Calculated properties

With harmonic transition-state theory on RPBE//rev-vdW-DF2, we obtain for Hf(NH<sub>3</sub>)Br<sub>2</sub>* → Hf(NH<sub>3</sub>)Br* + Br* on Hf/N-terminated HfN(100) (remark: a lower minimum than the products' lies just after the saddle) a log₁₀(k_−1/s⁻¹), reverse step, per site with θ = 1 for each reacting adsorbate, T = 300 °C of 9.9. With harmonic transition-state theory on r²SCAN+rVV10//rev-vdW-DF2, we obtain for the decomposition of surface-bound CH<sub>3</sub>CH<sub>2</sub>I to surface-bound CH<sub>2</sub>CH<sub>2</sub>I and H on Ru(0001) with 9.8 coadsorbed CO per nm² (1.02 nm² surface supercell) (remark: the same calculation in rev-vdW-DF2 missed its lab check on clean surfaces' barriers; an adsorbed state may be short-lived; only an estimate, as no saddle converged; further bonds break past the saddle) a log₁₀(k_−1/s⁻¹), reverse step, per site with θ = 1 for each reacting adsorbate, T = 300 °C of 9.5. Calculations on the reaction AlCpI2* → AlI2* + (Cp)* on Al-terminated Ni2Al3(10-11) with harmonic transition-state theory on optB88-vdW//rev-vdW-DF2 (remark: the same calculation in rev-vdW-DF2 missed its lab check on barriers) yield a log₁₀(k_−1/s⁻¹), reverse step, per site with θ = 1 for each reacting adsorbate, T = 300 °C of 4.4 and a log10 of the reaction probability per gas-surface collision at 300 °C of 0.0. With harmonic transition-state theory on RPBE//rev-vdW-DF2, we obtain for the reaction vtms* → Si(CH3)2(CHCH2)* + CH3* on Al/Cu-terminated θ-CuAl2(101) (vtms: vinyltrimethylsilane, SiC5H12) a log₁₀(k_−1/s⁻¹), reverse step, per site with θ = 1 for each reacting adsorbate, T = 300 °C of 1.6 and a log10 of the reaction probability per gas-surface collision at 300 °C of -21.0. With harmonic transition-state theory on r²SCAN+rVV10//rev-vdW-DF2, we obtain for C-H bond scission in adsorbed CH to give C* + H* on Al/Co-terminated CoAl(110) (remark: the same calculation in rev-vdW-DF2 missed its lab check on barriers; the slab's lower magnetic state isn't used) a log₁₀(k_−1/s⁻¹), reverse step, per site with θ = 1 for each reacting adsorbate, T = 300 °C of 3.5. With harmonic transition-state theory on r²SCAN+rVV10//rev-vdW-DF2, we obtain for I transfer to the surface (SiI<sub>3</sub>OCH<sub>3</sub>* → SiI<sub>2</sub>OCH<sub>3</sub>* + I*) on the Si-terminated NbSi<sub>2</sub>(10-12) slab with a preadsorbed O layer of 11.7 atoms nm⁻² (1.53 nm² surface supercell) (remark: the same calculation in rev-vdW-DF2 missed its lab check on clean surfaces' barriers; the surface itself rearranges; the layer rearranges into a lower form than its reference; the layer rearranges into a higher form than its reference, and a lower one may exist; the layer has a lower arrangement that the search missed; may include a further rebuilding of the surface) a log₁₀(k_−1/s⁻¹), reverse step, per site with θ = 1 for each reacting adsorbate, T = 300 °C of -7.5. With harmonic transition-state theory on RPBE//rev-vdW-DF2, we obtain for SiH<sub>4</sub>* → SiH<sub>3</sub>* + H* over Si-terminated NiSi<sub>2</sub>(111) in the presence of 5.2 CH<sub>2</sub>CHCH<sub>2</sub> per nm² (1.15 nm² surface supercell) (remark: the surface itself rearranges; the layer has a lower arrangement that the search missed; the search may have missed a lower arrangement of the layer) a log₁₀(k_−1/s⁻¹), reverse step, per site with θ = 1 for each reacting adsorbate, T = 300 °C of -2.7. With harmonic transition-state theory on optB88-vdW//rev-vdW-DF2, we obtain for the surface reaction AlH(CH<sub>3</sub>)<sub>2</sub>Cl(ads) + NiCl(ads) → AlH(CH<sub>3</sub>)Cl(ads) + Ni(CH<sub>3</sub>)Cl(ads) on Al-terminated NiAl(100) (remark: the same calculation in rev-vdW-DF2 missed its lab check on barriers) a log₁₀(k_−1/s⁻¹), reverse step, per site with θ = 1 for each reacting adsorbate, T = 300 °C of 4.7. Calculations on the reaction HCl* → Cl* + H* on Al/Rh-terminated RhAl(110) precovered with 6.9 Cl per nm² (1.01 nm² cell) with harmonic transition-state theory on RPBE//rev-vdW-DF2 yield a log₁₀(k_−1/s⁻¹), reverse step, per site with θ = 1 for each reacting adsorbate, T = 300 °C of 4.2. With harmonic transition-state theory on optB88-vdW//rev-vdW-DF2, we obtain for Si<sub>2</sub>H<sub>6</sub>* dissociation to 2 SiH<sub>3</sub>* on Si-terminated C54-phase TiSi<sub>2</sub>(111) with a C<sub>6</sub>H<sub>6</sub> coverage of 1.7 nm⁻² (1.82 nm² surface supercell) (remark: the same calculation in rev-vdW-DF2 missed its lab check on clean surfaces' barriers; the saddle is mainly another motion than the bond's breaking; further bonds break past the saddle) a log₁₀(k_−1/s⁻¹), reverse step, per site with θ = 1 for each reacting adsorbate, T = 300 °C of 8.4 and a log₁₀ of the reaction probability per gas-surface collision at 300 °C, without blocking by the layer of -0.6. With harmonic transition-state theory on optB88-vdW//rev-vdW-DF2, we obtain for the reaction Si3H8* + Cl* → SiH3SiH2SiH2* + HCl* on Si-terminated PtSi(011) (axes b < a < c) precovered with 6.3 Cl per nm² (1.58 nm² cell) (remark: the same calculation in rev-vdW-DF2 missed its lab check on clean surfaces' barriers) a log₁₀(k_−1/s⁻¹), reverse step, per site with θ = 1 for each reacting adsorbate, T = 300 °C of 0.6. With harmonic transition-state theory on optB88-vdW//rev-vdW-DF2, we obtain for the reaction Si3H8* → SiH3SiHSiH3* + H* on Co/Si-terminated CoSi(100) precovered with 2.6 acac per nm² (1.56 nm² cell, acac: acetylacetonate) (remark: the same calculation in rev-vdW-DF2 missed its lab check on clean surfaces' barriers) a log₁₀(k_−1/s⁻¹), reverse step, per site with θ = 1 for each reacting adsorbate, T = 300 °C of 12.6 and a log₁₀ of the reaction probability per gas-surface collision at 300 °C, without blocking by the layer of 0.0.